Task: estimate the LAK on r2SCAN geometries result for a Zn atom (bonded to 4 O at 1.87 to 2.18 Å) in amorphous InGaZnO4 of low density (4.75 g/cm³) (defect-free, quenched sample 2) (remark: such values missed their lab check; a learned potential made the glass).
Answer: ⁶⁷Zn C_Q 31.7 MHz